wurtzite GaN (P63mc), Mg on Ga's site next to a vacancy of Ga, charge -1, spin 3/2, about C1 symmetry, nucleus: Ga with 4 N at 1.93 to 1.95 Å, 5.15 Å from the atom with the most spin | DD-PBE0 on HSE06 geometries (remark: the sign means little, as η is near 1) | ⁶⁹Ga quadrupole coupling constant: -8.54 MHz